Calculated properties

Crystal; Space group; Functional; Volume [A^3/atom]
ordered Hf₀.₅Zr₁.₅P; I4mm; r²SCAN+SOC; 18.3
AlCdMgCa₃; I4/mmm; r2SCAN; 28.0